Computed values

* orthorhombic Ti$_6$CdCu$_2$ (Fmmm, orthorhombic): MACE-MPA-0 (machine-learned potential) (remark: doubtful: the cell and its end members may not have kept one structure) energy of mixing from Ti2Cd and Ti2Cu in the I4/mmm structure 46.57 meV/atom